Relaxed structures from a DFT study of Ti on Ga's site at the threading mixed (a+c) dislocation in GaN (P63mc)

They can include metastable forms and reference structures, such as a clean host or a free molecule. Learned potentials proposed many of the starting structures, and made any amorphous part.

The defect in the dipole's cell (Ga335N336Ti, net moment 1 μB), relaxed in r2SCAN:
672
Lattice="19.2073 -19.3712 2.4399 18.9034 19.3712 -3.2153 0 0 10.3674" pbc="T T T"
N 21.713 9.214 -1.77
N 16.959 12.004 -1.842
N 23.346 11.992 -1.783
N 20.18 11.984 -1.74
N 15.564 14.87 -1.736
Ga 13.669 10.183 -1.566
N 18.778 14.769 -1.622
N 21.95 14.76 -1.617
Ga 28.041 7.444 -1.506
Ga 26.453 10.159 -1.368
N 20.657 17.539 -1.402
N 17.491 17.585 -1.385
Ga 16.894 10.125 -1.267
Ga 15.349 12.973 -1.287
Ga 24.914 7.421 -1.2
Ga 23.304 10.156 -1.173
Ga 24.947 12.913 -1.177
Ga 26.619 4.711 -1.128
Ga 18.547 7.354 -1.14
Ga 21.758 7.387 -1.084
Ga 20.12 10.132 -1.139
Ga 18.589 12.9 -1.101
Ga 21.788 12.905 -1.073
Ga 20.332 4.615 -0.917
Ga 23.508 4.646 -0.942
Ga 17.231 15.71 -0.942
Ga 20.4 15.675 -0.908
Ga 28.59 2.078 -0.797
Ga 25.45 1.913 -0.707
Ga 19.12 18.461 -0.673
Ga 35.347 0.979 -0.588
Ga 32.203 1.247 -0.584
Ga 19.134 1.827 -0.631
Ga 22.292 1.867 -0.643
Ga 30.303 -0.531 -0.48
Ga 27.321 -0.803 -0.367
N 32.568 4.778 -0.364
Ga 24.192 -0.886 -0.347
N 7.083 4.641 -0.281
Ga 12.85 0.541 -0.129
Ga 34.169 3.78 -0.097
N 10.357 4.579 -0.116
N 8.859 7.394 -0.075
Ga 9.888 0.843 0.032
Ga 6.742 0.914 0.046
Ga 29.279 -3.526 0.085
Ga 3.581 0.922 0.068
N 10.518 10.205 0.072
N 12.119 7.33 0.209
Ga 16.78 -3.799 0.31
Ga 5.449 3.697 0.268
Ga 8.659 3.667 0.33
N 29.554 4.794 0.27
N 13.719 4.414 0.399
Ga 7.209 6.469 0.447
N 27.98 7.467 0.434
N 13.728 10.185 0.408
Ga 11.93 3.579 0.555
Ga 10.428 6.418 0.63
N 15.329 7.29 0.587
N 26.408 10.181 0.576
Ga 31.215 -6.291 0.66
N 12.2 -4.775 0.725
Ga 31.188 4.077 0.725
N 24.892 7.416 0.746
N 16.923 10.126 0.699
N 15.402 12.986 0.685
Ga 15.392 -6.589 0.83
N 26.593 4.687 0.814
N 18.566 7.333 0.823
Ga 12.079 9.213 0.848
N 20.121 10.134 0.818
N 23.283 10.165 0.777
N 24.902 12.945 0.772
N 10.642 -7.441 0.885
N 17.125 4.509 0.923
Ga 29.605 6.601 0.887
N 21.761 7.374 0.87
N 18.592 12.919 0.859
N 21.763 12.928 0.88
N 20.359 4.583 1.043
N 23.52 4.622 1.009
Ga 13.673 6.295 1.011
N 17.216 15.738 1.019
N 20.368 15.71 1.047
Ga 13.84 -9.273 1.073
N 33.545 -1.612 1.092
Ga 28.019 9.27 1.063
Ga 13.716 12.053 1.054
N 7.554 -7.391 1.24
Ga 13.841 -4.064 1.184
N 28.647 2.005 1.153
Ga 15.28 9.177 1.187
Ga 12.274 -6.587 1.334
N 9.231 -4.669 1.27
N 16.007 1.641 1.346
N 19.161 1.783 1.328
N 22.324 1.835 1.314
N 25.487 1.877 1.252
Ga 26.502 6.529 1.314
Ga 24.882 9.246 1.345
N 19.079 18.502 1.28
N 30.304 -0.528 1.441
N 35.38 1.054 1.368
N 32.244 1.338 1.352
Ga 28.193 3.832 1.406
Ga 16.951 6.403 1.402
Ga 18.515 9.199 1.41
Ga 16.952 11.978 1.37
Ga 10.691 -9.244 1.501
N 6.174 -4.61 1.504
Ga 33.316 -3.468 1.51
Ga 20.19 6.451 1.548
Ga 23.371 6.478 1.519
Ga 21.722 9.223 1.461
Ga 20.173 11.973 1.486
Ga 23.351 11.988 1.45
Ga 15.576 14.794 1.51
N 11.205 -1.986 1.563
N 21.065 -0.963 1.647
N 24.221 -0.922 1.607
N 27.349 -0.839 1.579
Ga 15.602 3.514 1.581
Ga 18.765 14.744 1.604
Ga 21.936 14.744 1.614
N 8.069 -1.85 1.689
N 14.76 -1.364 1.699
N 17.893 -1.055 1.714
Ga 18.807 3.654 1.739
Ga 25.133 3.733 1.676
Ga 9.167 -6.507 1.783
N 4.914 -1.831 1.773
Ga 35.195 -0.817 1.813
N 12.832 0.571 1.8
Ga 21.994 3.698 1.762
N 34.144 3.869 1.837
Ga 17.475 17.547 1.84
Ga 20.635 17.517 1.827
Ga 10.834 -3.824 1.85
N 22.997 -3.711 1.918
N 26.179 -3.669 1.938
Ga 32.12 -0.582 1.929
N 19.853 -3.75 2.006
N 29.386 -3.519 2
N 3.608 0.945 2.022
N 6.767 0.941 2
N 9.903 0.884 1.984
Ga 23.961 0.951 2.029
Ga 27.146 1.038 1.972
Ga 30.358 1.466 2.031
N 23.074 -14.725 2.129
N 24.798 -6.462 2.138
Ga 7.778 -3.709 2.14
Ga 17.665 0.832 2.096
Ga 20.798 0.912 2.066
N 19.904 -14.721 2.205
N 24.826 -11.971 2.244
N 23.26 -9.229 2.246
N 21.608 -6.49 2.172
N 16.759 -3.883 2.246
Ga 14.653 0.579 2.245
Ga 33.856 2.017 2.159
N 5.474 3.721 2.225
N 21.628 -11.982 2.27
N 26.479 -9.201 2.295
N 28.042 -6.399 2.265
Ga 4.652 -3.691 2.268
Ga 25.861 -1.789 2.34
Ga 29.026 -1.668 2.302
N 8.69 3.701 2.293
N 16.783 -14.66 2.402
N 18.472 -11.971 2.437
N 20.086 -9.25 2.353
N 18.463 -6.54 2.364
Ga 19.543 -1.883 2.427
Ga 22.699 -1.839 2.361
Ga 12.88 -1.399 2.403
Ga 9.714 -1.001 2.387
N 7.23 6.486 2.406
Ga 16.385 -2.036 2.527
Ga 3.371 -0.92 2.509
Ga 6.536 -0.929 2.46
N 11.964 3.601 2.513
N 31.066 3.759 2.539
Ga 19.622 -18.447 2.555
N 16.931 -9.259 2.618
N 31.352 -6.296 2.649
Ga 24.63 -4.586 2.632
N 10.465 6.433 2.597
Ga 21.482 -15.682 2.737
Ga 21.468 -4.625 2.671
Ga 27.891 -4.487 2.708
Ga 11.568 1.704 2.713
Ga 8.393 1.82 2.728
Ga 5.224 1.853 2.721
N 15.333 -11.94 2.759
Ga 23.224 -7.374 2.822
N 15.334 -6.562 2.768
Ga 18.375 -4.686 2.848
Ga 2.062 1.852 2.753
N 29.543 6.536 2.825
N 12.118 9.202 2.822
Ga 18.342 -15.673 2.858
Ga 20.062 -12.918 2.948
Ga 23.222 -12.907 2.852
Ga 21.691 -10.155 2.931
Ga 24.868 -10.126 2.895
Ga 20.078 -7.413 2.94
Ga 26.43 -7.325 2.86
Ga 7.103 4.614 2.941
Ga 32.672 4.684 2.885
Ga 28.078 -10.112 3.015
N 13.783 -9.243 3.013
N 13.723 -3.779 3.001
N 13.736 6.303 2.99
N 27.97 9.239 3.004
N 13.731 12.072 3.031
Ga 18.547 -10.165 3.118
Ga 29.67 -7.263 3.089
Ga 10.363 4.536 3.096
Ga 8.846 7.377 3.14
Ga 16.937 -12.887 3.188
N 12.202 -11.899 3.205
Ga 16.961 -7.443 3.231
N 15.31 9.177 3.16
N 12.212 -6.529 3.274
Ga 15.311 -4.723 3.324
Ga 31.543 -4.445 3.331
N 28.098 3.736 3.346
N 26.447 6.483 3.258
N 24.854 9.229 3.291
Ga 10.477 10.185 3.279
N 16.969 11.995 3.339
N 10.636 -9.21 3.442
N 33.307 -3.469 3.445
N 16.978 6.384 3.368
Ga 12.079 7.304 3.418
N 18.529 9.196 3.372
N 21.715 9.213 3.414
N 20.183 11.982 3.444
N 23.347 11.992 3.401
Ga 15.41 -10.146 3.45
N 15.537 3.524 3.519
Ga 29.697 4.741 3.515
N 20.18 6.427 3.505
N 23.338 6.446 3.469
N 15.573 14.832 3.471
Ga 13.829 -12.806 3.604
N 25.069 3.678 3.623
Ga 13.757 4.423 3.635
Ga 13.677 10.17 3.621
N 18.777 14.766 3.565
N 21.95 14.76 3.568
Ga 13.836 -7.448 3.67
N 9.107 -6.465 3.726
N 18.764 3.624 3.697
N 21.944 3.656 3.716
Ga 28.041 7.445 3.678
N 10.738 -3.739 3.785
N 35.161 -0.786 3.762
Ga 15.295 7.295 3.798
Ga 26.453 10.159 3.816
N 20.656 17.537 3.783
N 17.488 17.576 3.8
Ga 12.264 -10.111 3.873
N 32.114 -0.579 3.864
N 27.087 0.973 3.933
Ga 16.9 10.117 3.918
Ga 15.357 12.936 3.907
Ga 12.35 -4.73 3.971
N 17.616 0.791 4.046
N 20.746 0.862 4.02
N 23.901 0.897 3.985
N 30.298 1.341 3.972
Ga 18.549 7.351 4.045
Ga 24.914 7.421 3.984
Ga 20.122 10.13 4.046
Ga 23.305 10.155 4.011
Ga 24.947 12.913 4.007
Ga 10.709 -7.42 4.13
N 7.711 -3.658 4.086
N 33.852 2.091 4.109
Ga 17.081 4.559 4.136
Ga 26.62 4.711 4.056
Ga 21.759 7.386 4.1
Ga 18.593 12.895 4.083
Ga 21.789 12.904 4.111
N 4.602 -3.65 4.219
N 14.616 0.551 4.178
Ga 23.51 4.645 4.242
N 22.651 -1.89 4.316
N 25.819 -1.845 4.297
N 28.978 -1.767 4.272
Ga 33.529 -1.692 4.318
N 12.826 -1.324 4.339
N 9.655 -0.949 4.346
Ga 20.333 4.613 4.267
Ga 17.231 15.703 4.255
Ga 20.399 15.673 4.278
N 19.493 -1.938 4.381
N 6.478 -0.881 4.415
Ga 28.596 2.078 4.387
N 19.648 -18.413 4.511
Ga 7.582 -7.39 4.481
Ga 9.262 -4.693 4.514
N 16.383 -2.114 4.477
N 3.321 -0.878 4.463
Ga 22.296 1.866 4.541
Ga 25.456 1.908 4.477
Ga 19.116 18.458 4.511
N 21.42 -4.666 4.622
N 24.607 -4.624 4.59
Ga 35.363 0.994 4.598
Ga 32.211 1.256 4.596
Ga 15.984 1.716 4.569
Ga 19.136 1.825 4.552
N 21.5 -15.658 4.69
Ga 6.17 -4.625 4.741
N 27.874 -4.553 4.688
Ga 30.327 -0.534 4.693
N 11.505 1.788 4.671
N 2.014 1.892 4.706
N 5.181 1.892 4.675
N 8.354 1.868 4.684
N 18.35 -15.633 4.806
N 23.23 -12.892 4.806
N 23.202 -7.391 4.777
N 26.429 -7.348 4.825
N 18.299 -4.743 4.792
Ga 11.154 -2.073 4.797
Ga 24.207 -0.889 4.836
Ga 27.354 -0.817 4.809
N 32.57 4.782 4.821
N 20.055 -12.9 4.897
N 21.675 -10.153 4.882
N 24.871 -10.125 4.853
N 20.032 -7.433 4.887
Ga 8.039 -1.883 4.916
Ga 14.732 -1.282 4.937
Ga 17.875 -0.994 4.936
Ga 21.047 -0.925 4.874
N 7.083 4.639 4.902
N 28.098 -10.12 4.979
Ga 4.888 -1.853 5.003
N 16.908 -12.862 5.129
N 18.511 -10.164 5.062
N 29.696 -7.309 5.061
Ga 22.985 -3.678 5.145
Ga 26.18 -3.635 5.148
Ga 12.852 0.541 5.055
Ga 34.172 3.787 5.087
N 10.357 4.578 5.067
N 8.857 7.389 5.107
N 16.892 -7.474 5.173
N 31.227 -4.43 5.235
Ga 19.845 -3.71 5.239
Ga 9.889 0.843 5.216
Ga 6.744 0.914 5.23
Ga 18.115 -17.491 5.275
N 15.194 -4.815 5.261
Ga 29.441 -3.557 5.32
Ga 3.584 0.922 5.252
N 10.511 10.191 5.25
Ga 19.96 -14.751 5.44
Ga 23.111 -14.75 5.358
N 15.354 -10.163 5.391
Ga 21.61 -6.463 5.403
Ga 24.784 -6.434 5.364
N 12.119 7.327 5.393
N 13.761 -12.845 5.543
Ga 21.659 -11.99 5.503
Ga 24.836 -11.978 5.47
Ga 23.267 -9.217 5.476
Ga 26.464 -9.194 5.516
Ga 28.006 -6.382 5.483
Ga 16.783 -3.799 5.494
Ga 5.45 3.697 5.452
Ga 8.659 3.666 5.514
N 29.552 4.796 5.454
Ga 16.86 -14.706 5.643
Ga 20.113 -9.24 5.59
N 13.761 -7.483 5.61
Ga 18.486 -6.511 5.604
N 13.721 4.413 5.584
Ga 7.207 6.467 5.63
N 27.979 7.468 5.618
N 13.722 10.186 5.596
Ga 18.525 -11.987 5.677
Ga 11.93 3.579 5.738
N 12.201 -10.14 5.812
Ga 31.254 -6.317 5.828
Ga 10.428 6.416 5.814
N 15.329 7.29 5.772
N 26.407 10.182 5.76
Ga 16.98 -9.269 5.86
N 12.201 -4.775 5.908
Ga 31.188 4.084 5.905
N 24.892 7.416 5.93
N 16.92 10.129 5.883
N 15.381 12.975 5.873
Ga 15.399 -11.974 6.001
Ga 15.393 -6.589 6.013
N 26.594 4.686 5.998
N 18.566 7.335 6.007
Ga 12.077 9.209 6.033
N 20.119 10.136 6.002
N 23.281 10.166 5.961
N 18.581 12.92 6.043
N 24.9 12.946 5.956
N 10.643 -7.441 6.069
N 17.126 4.51 6.107
Ga 29.604 6.602 6.071
N 21.76 7.375 6.054
N 21.758 12.929 6.064
N 20.36 4.583 6.227
N 23.521 4.622 6.193
Ga 13.673 6.294 6.195
Ga 28.018 9.271 6.247
N 17.154 15.731 6.205
N 20.345 15.708 6.232
Ga 13.841 -9.272 6.257
N 33.534 -1.63 6.276
N 28.649 2.001 6.339
Ga 13.696 12.057 6.251
Ga 12.27 -11.936 6.449
N 7.555 -7.391 6.424
Ga 13.842 -4.064 6.367
N 25.489 1.873 6.436
Ga 15.277 9.18 6.372
Ga 12.275 -6.587 6.518
N 9.231 -4.669 6.454
N 32.246 1.324 6.538
N 16.007 1.641 6.53
N 19.162 1.783 6.511
N 22.325 1.835 6.498
Ga 26.502 6.529 6.498
Ga 24.881 9.246 6.529
N 19.062 18.497 6.463
Ga 33.305 -3.495 6.556
N 30.308 -0.55 6.621
N 35.377 1.039 6.557
Ga 28.194 3.83 6.59
Ga 16.951 6.404 6.586
Ga 18.512 9.201 6.594
Ga 21.72 9.224 6.644
Ga 16.94 11.984 6.559
Ga 23.348 11.99 6.634
Ga 10.691 -9.243 6.685
N 6.174 -4.61 6.688
N 11.206 -1.987 6.747
Ga 20.189 6.452 6.732
Ga 23.371 6.478 6.702
Ga 20.167 11.976 6.67
Ga 15.462 14.807 6.662
N 21.067 -0.963 6.83
N 24.224 -0.923 6.79
N 27.354 -0.852 6.76
Ga 15.601 3.514 6.764
Ga 18.729 14.745 6.787
Ga 21.922 14.746 6.797
N 8.069 -1.85 6.872
N 14.761 -1.363 6.883
N 17.894 -1.055 6.898
Ga 18.806 3.655 6.922
Ga 21.994 3.699 6.946
Ga 25.134 3.731 6.859
Ga 9.167 -6.507 6.967
Ga 10.834 -3.824 7.034
N 4.914 -1.832 6.958
Ga 35.189 -0.833 6.998
N 12.832 0.571 6.984
N 34.143 3.863 7.021
Ga 17.454 17.541 7.024
Ga 20.623 17.516 7.01
N 23.003 -3.71 7.1
N 26.191 -3.673 7.109
Ga 32.12 -0.586 7.117
N 18.069 -17.445 7.228
N 19.855 -3.749 7.189
N 3.607 0.944 7.206
N 6.767 0.941 7.184
N 9.903 0.884 7.167
Ga 20.798 0.912 7.25
Ga 23.961 0.951 7.212
Ga 27.147 1.033 7.153
Ga 30.36 1.467 7.215
N 23.075 -14.724 7.313
N 24.799 -6.463 7.322
Ga 7.778 -3.709 7.324
N 29.442 -3.564 7.293
Ga 17.665 0.832 7.28
Ga 33.855 2.012 7.341
N 19.908 -14.717 7.389
N 24.825 -11.972 7.427
N 23.261 -9.229 7.429
N 21.609 -6.489 7.355
N 28.039 -6.412 7.45
N 16.76 -3.882 7.43
Ga 14.653 0.579 7.428
N 5.473 3.719 7.409
N 21.629 -11.981 7.453
N 20.086 -9.249 7.537
N 26.476 -9.206 7.477
N 18.464 -6.539 7.547
Ga 4.652 -3.691 7.453
Ga 22.698 -1.839 7.544
Ga 25.856 -1.791 7.522
Ga 29.013 -1.658 7.489
N 8.69 3.7 7.477
N 16.787 -14.656 7.586
N 18.473 -11.969 7.621
Ga 19.543 -1.883 7.61
Ga 12.88 -1.4 7.587
Ga 9.714 -1.002 7.571
Ga 6.535 -0.929 7.644
N 7.227 6.483 7.59
Ga 19.629 -18.443 7.739
Ga 16.386 -2.035 7.71
Ga 3.37 -0.921 7.693
N 11.965 3.601 7.697
N 31.066 3.753 7.718
N 16.932 -9.258 7.802
N 31.327 -6.329 7.813
Ga 24.629 -4.587 7.812
N 10.464 6.432 7.781
Ga 21.484 -15.68 7.921
N 15.333 -11.937 7.943
Ga 21.469 -4.624 7.853
Ga 27.839 -4.509 7.904
Ga 11.568 1.704 7.897
Ga 8.393 1.82 7.911
Ga 2.06 1.85 7.937
Ga 5.224 1.852 7.905
Ga 18.346 -15.667 8.043
Ga 23.222 -12.908 8.036
Ga 23.223 -7.374 8.006
Ga 26.424 -7.334 8.047
N 15.334 -6.561 7.952
Ga 18.376 -4.685 8.031
N 29.544 6.534 8.009
N 12.114 9.202 8.006
Ga 20.063 -12.916 8.132
Ga 21.69 -10.154 8.115
Ga 24.866 -10.128 8.079
Ga 20.078 -7.412 8.124
Ga 7.102 4.612 8.125
Ga 32.671 4.68 8.068
Ga 28.072 -10.122 8.198
N 13.783 -9.242 8.197
N 13.723 -3.778 8.184
N 13.735 6.304 8.173
N 27.97 9.239 8.188
N 13.703 12.099 8.219
Ga 18.547 -10.163 8.302
Ga 29.651 -7.298 8.288
Ti 31.163 -4.415 8.3
Ga 10.363 4.535 8.28
Ga 8.843 7.373 8.325
N 15.304 9.186 8.343
Ga 16.938 -12.884 8.372
N 12.202 -11.898 8.389
Ga 16.961 -7.442 8.415
N 26.447 6.483 8.442
N 12.212 -6.528 8.457
Ga 15.312 -4.722 8.508
N 33.062 -3.583 8.483
N 28.097 3.736 8.529
N 24.853 9.229 8.475
Ga 10.467 10.176 8.469
Ga 15.41 -10.145 8.634
N 10.635 -9.209 8.626
N 16.976 6.387 8.551
Ga 12.079 7.304 8.603
N 18.525 9.2 8.556
N 15.536 3.525 8.702
Ga 29.698 4.739 8.699
N 20.178 6.429 8.689
N 23.337 6.447 8.653
Ga 13.83 -12.802 8.788
N 25.067 3.68 8.805
Ga 13.756 4.424 8.819
Ga 13.836 -7.447 8.854
N 9.106 -6.464 8.91
N 35.119 -0.822 8.945
N 18.763 3.625 8.88
N 21.942 3.657 8.899
N 10.737 -3.738 8.969
Ga 15.293 7.3 8.981
Ga 12.263 -10.11 9.056
N 32.089 -0.598 9.052
N 27.077 0.977 9.113
Ga 12.35 -4.729 9.154
N 17.614 0.791 9.229
N 20.742 0.864 9.203
N 23.895 0.9 9.168
N 30.292 1.336 9.152
Ga 10.708 -7.419 9.314
N 7.708 -3.658 9.27
N 33.843 2.082 9.289
Ga 17.079 4.561 9.319
N 4.593 -3.651 9.404
N 28.936 -1.741 9.441
N 14.615 0.552 9.362
N 22.639 -1.89 9.498
N 25.796 -1.843 9.477
Ga 33.475 -1.74 9.505
N 12.824 -1.323 9.522
N 9.653 -0.949 9.53
N 19.487 -1.938 9.564
N 3.314 -0.879 9.646
N 6.475 -0.882 9.599
N 19.647 -18.417 9.695
Ga 7.58 -7.389 9.665
Ga 9.26 -4.693 9.698
N 16.381 -2.114 9.66
N 21.405 -4.669 9.804
N 24.567 -4.629 9.768
Ga 15.983 1.717 9.752
N 21.499 -15.659 9.874
Ga 6.165 -4.624 9.925
N 27.749 -4.567 9.854
N 11.503 1.789 9.854
N 2.009 1.89 9.89
N 5.178 1.892 9.859
N 8.352 1.869 9.867
N 18.348 -15.638 9.992
N 23.229 -12.894 9.99
N 24.866 -10.13 10.037
N 23.194 -7.395 9.96
N 26.413 -7.358 10.009
N 18.293 -4.745 9.975
N 30.825 -4.638 10.028
Ga 11.153 -2.072 9.98
N 20.053 -12.902 10.081
N 21.672 -10.155 10.065
N 20.028 -7.435 10.071
Ga 8.036 -1.883 10.099
Ga 14.73 -1.282 10.121
Ga 17.872 -0.994 10.12
Ga 21.039 -0.924 10.058
N 18.509 -10.166 10.246
N 28.091 -10.13 10.163
Ga 4.883 -1.853 10.186
N 16.907 -12.864 10.313
N 29.668 -7.338 10.254
Ga 22.964 -3.678 10.331
Ga 26.118 -3.634 10.347
N 16.89 -7.475 10.357
N 15.191 -4.815 10.445
Ga 19.837 -3.71 10.423
Ga 18.112 -17.497 10.459
Ga 23.11 -14.751 10.542
Ga 24.774 -6.436 10.548
Ga 19.959 -14.753 10.624
N 15.352 -10.165 10.575
Ga 21.605 -6.464 10.587
N 13.761 -12.849 10.728
Ga 21.658 -11.992 10.687
Ga 24.834 -11.981 10.654
Ga 23.264 -9.219 10.66
Ga 26.459 -9.199 10.701
Ga 27.985 -6.381 10.665
Ga 16.859 -14.708 10.827
Ga 20.111 -9.241 10.774
N 13.76 -7.484 10.794
Ga 18.484 -6.512 10.788
Ga 18.523 -11.988 10.86
N 12.2 -10.141 10.996
Ga 16.979 -9.27 11.044
Ga 15.398 -11.976 11.185
Ga 12.27 -11.937 11.632
N 18.056 -17.457 12.411
